DFT results

We ran HSE06 on the (111) facet of tetragonal La3Si6N11 (space group #100) (2 N termination above 2 Si, from the bulk band edges) and found that its ionization potential (IP) is 6.31 eV.

When the (011) facet of B31 NiSi (Si termination above Ni) is calculated with r²SCAN, the specific surface energy is 1.73 J m⁻².

When Cr_Si in gamma-Si3N4 (space group #227) (site at 0.12 0.12 0.12, multiplicity 8, Wyckoff letter a) is calculated with r2SCAN with HSE06 band edges, the (2+/1+) thermodynamic transition level above the valence band edge is 1.10 eV, the (2+/1+) thermodynamic transition level below the conduction band edge is 3.65 eV, the (1+/0) thermodynamic transition level above the valence band edge is 1.25 eV, the (1+/0) thermodynamic transition level below the conduction band edge is 3.50 eV, the (0/1-) thermodynamic transition level above the valence band edge is 3.35 eV and the (0/1-) thermodynamic transition level below the conduction band edge is 1.40 eV.

When interstitial H in PrBO3 (space group Pnma) is calculated with HSE06 (remark: 4f levels left out), the (1+/1-) thermodynamic transition level above the valence band edge is 3.99 eV and the (1+/1-) thermodynamic transition level below the conduction band edge is 2.35 eV.

We ran r2SCAN with HSE06 band edges on Zr_Y in α-Y2TiO5 (4c (0.14, 0.25, 0.56)) (remark: further charges may be stable) and found that its zero-phonon energy for hole capture at a centre of charge 0 is 4.24 eV, its Franck–Condon shift for hole capture at charge 0 is 0.94 eV, its ⟨ħω⟩ (h⁺ capture, initial q = 0) is 78 meV, its lower bound on the Huang–Rhys factor S for hole capture in charge state 0 is 12.1, its classical activation energy for non-radiative capture of a hole by the defect with charge 0 is 2.90 eV and its emission peak energy for radiative hole capture in charge state 0 is 3.30 eV.

We ran HSE06 on the V_Si–Ge_Si center in 4H-SiC (space group #186) (remark: Ge_Si–v_Si can rearrange into a lower defect) and found that its (1-/2-) thermodynamic transition level above the valence band edge is 2.41 eV, its (1-/2-) thermodynamic transition level below the conduction band edge is 0.73 eV, its (2-/3-) thermodynamic transition level above the valence band edge is 2.72 eV and its (2-/3-) thermodynamic transition level below the conduction band edge is 0.42 eV.

We ran HSE06 on As_S in orthorhombic HfS3 (space group #63) (on the 8g position, fractional coordinates 0.2, 0.91, 0.25) and found that its (3+/2+) thermodynamic transition level above the valence band edge is 0.15 eV, its (3+/2+) thermodynamic transition level below the conduction band edge is 1.64 eV, its (2+/1+) thermodynamic transition level above the valence band edge is 0.35 eV, its (2+/1+) thermodynamic transition level below the conduction band edge is 1.44 eV, its (1+/0) thermodynamic transition level above the valence band edge is 0.88 eV and its (1+/0) thermodynamic transition level below the conduction band edge is 0.91 eV.

We ran r²SCAN on the (110) facet of cubic Mn2VGe (space group #225) (Mn2VGe termination above Mn2VGe) and found that its direction-averaged surface stress (tensile positive) is 1.2 N/m.

We ran r²SCAN on the (010) facet of orthorhombic SrNi2Si (space group #59) (Ni termination above SrSi) and found that its outward relaxation of surface Ni atoms relative to the slab center is -0.18 Å.

We ran r²SCAN on diffusion of interstitial As in zincblende GaP (q=+1) and found that its ΔEm for three-dimensional migration is 0.85 eV.

We ran r²SCAN on the (111) surface of Ca2HfO4 (space group Pbam) (ending in 2 O over CaO) and found that its specific surface energy is 1.21 J m⁻².

We ran r2SCAN+rVV10 with HSE06 band edges on V_Bi in tetradymite (Bi2Te2S) (space group #166) (at the chemical potential limit most favorable to the defect) and found that its formation energy in the +3 charge state with the Fermi level at the valence band maximum is 0.86 eV, its formation energy in the +2 charge state with the Fermi level at the valence band maximum is 0.99 eV, its formation energy in the +1 charge state with the Fermi level at the valence band maximum is 0.88 eV, its formation energy in the -1 charge state with the Fermi level at the valence band maximum is 2.17 eV, its formation energy in the -2 charge state with the Fermi level at the valence band maximum is 2.37 eV and its formation energy in the -3 charge state with the Fermi level at the valence band maximum is 2.52 eV.

When hexagonal NbSe2 (space group #187) (layer: kind 1 of 3) is calculated with r2SCAN+rVV10, the computed monolayer band gap is 0.09 eV and the computed minimum spin-conserving direct band gap of the monolayer is 1.24 eV.

We ran r²SCAN on a self-localized electron in tetragonal MgAgSb (space group #120) (remark: no self-trapped carrier was found) and found that its self-trapping energy is 0.00 eV.

We ran HSE06 on the (10-10) facet of trigonal La6ZnGe2S14 (space group #143) (half a plane of Zn termination above S, from the bulk band edges) and found that its ionization potential (IP) is 5.72 eV.

When the (001) facet of monoclinic Ba2Bi2O2Se3 (space group #12) (half a plane of Se termination above Bi, Se and O) is calculated with r2SCAN+rVV10, the specific surface energy is 0.55 J m⁻².